Calculated properties

At the SOGGA level, the CoPd<sub>3</sub>Ni<sub>4</sub> (100) surface [I4/mmm, No. 139] (9.2 Å film) (remark: doubtful: it includes the strain energy of another functional's geometry) shows a surface energy of 2.34 J/m2. At the r2SCAN level, the (010) surface of Ga3AlN2As2 [Cm] (7.1 Å film) shows a surface energy of 0.09 J/m2. At the MACE-MPA-0 (machine-learned potential) level, the (110) surface of Co7Ge3 [C2/m] (14.3 Å film) shows a surface energy of 1.99 J/m2. According to r2SCAN+D4, the LuInO<sub>3</sub> (001) surface [Pnma, No. 62] (10.8 Å film) has a surface energy of 1.71 J/m2. According to HSE06, the Ba<sub>2</sub>PN<sub>3</sub> (001) surface [P-1, No. 2] (18.8 Å film) has a surface energy of 0.80 J/m2. According to PET-OMat-S (machine-learned potential), the SnHg<sub>3</sub>S<sub>4</sub> (100) surface [I-42m, No. 121] (15.0 Å film) has a surface energy of 0.19 J/m2. According to r2SCAN, the TiTa<sub>2</sub>NbC<sub>4</sub> (110) surface [P4mm, No. 99] (11.0 Å film) has a surface energy of 1.73 J/m2. At the PET-OMat-S (machine-learned potential) level, the (10-11) surface of Pt3Pd2Zn4 [P-3m1] (10.1 Å film) shows a surface energy of 1.26 J/m2. According to r2SCAN, the La<sub>2</sub>FeAlO<sub>6</sub> (100) surface [I4/m, No. 87] (10.8 Å film) (remark: not the ground state) has a surface energy of 1.20 J/m2. At the LDA level, the Ag<sub>5</sub>Sn (100) surface [Cmmm, No. 65] (8.4 Å film) (remark: doubtful: it includes the strain energy of another functional's geometry) shows a surface energy of 1.10 J/m2. At the r2SCAN level, the TaPtAl (110) surface [F-43m, No. 216] (10.6 Å film) shows a surface energy of 2.59 J/m2. At the HISS level, the (100) surface of MgPt2In [I4/mmm] (8.3 Å film) (remark: doubtful: it includes the strain energy of another functional's geometry) shows a surface energy of 1.31 J/m2.